Simulation summary

r2SCAN meta-GGA predicts that Cl diffusion along the Σ17 (410)[001] symmetric tilt grain boundary in fcc Cu (remark: this method missed its lab check) has a substitutional Cl energy relative to the most stable Cl site there of 0.32 eV, an energy of the Cl–vacancy pair on the Cu lattice sites above the Cl ground-state configuration there of 0.00 eV and a ΔE of the Cl interstitial or interstitialcy vs. the most stable Cl configuration there of 0.55 eV.